DFT results

r2SCAN meta-GGA gives a disordered solid solution of Gd<sub>0.75</sub>Ho<sub>0.25</sub>TaO<sub>4</sub> [P2/c, monoclinic] an average magnitude of the local Gd spin moment (atomic spheres, Ho 4f moments excluded) of 6.87 μ_B.